r2SCAN gives Nb4RuAlC2 [P-3m1, #164] a volume of 14.2 Å³ per atom. r²SCAN+rVV10 predicts that PbGeO2Te [I4mm, #107] (remark: doubtful: it relaxed to a cell whose proportions differ from the given one's by over 8%) has a volume of 19.3 Å³ per atom. LDA gives Pb3SnSeTe3 [P4/mmm, #123] (+0.5% uniaxial strain along [110]) a volume of 30.6 Å³ per atom. PBE+D3(BJ) predicts that In4Ga4SSe7 [P3m1, #156] (-1.5% biaxial strain in the (0001) plane) has a volume of 25.9 Å³ per atom.